Calculated properties

Within r²SCAN+rVV10, the band of the rock of CH3 bonded to N (mixed with the antisymmetric N-C stretch of CH3 bonded to N; the 4th highest in wavenumber of 4 such; one mode per cell) at the reacting site after the step O-SiMe3* + SiH(NMe2)3 → O-SiH(NMe2)2* + SiMe3(NMe2) (earlier: SiMe3(NMe2) binds at O-H and loses NMe2 as HNMe2) on α-cristobalite SiO2(101) with 4.9 single silanols per nm² (1.6 nm² cell) (remark: such values missed their lab check in r2SCAN+rVV10; the product may have lower forms) is found to have a harmonic frequency of 1073 1/cm and a harmonic vibrational frequency upon H-to-D isotopic substitution of 836 1/cm.